Calculated properties

Ti2Nb3Re2Cu in R-3m, No. 166 by r²SCAN -> incompressibility 202 GPa
TlPrHgTe3 in P6_3mc, No. 186 by r2SCAN+rVV10 -> incompressibility 36 GPa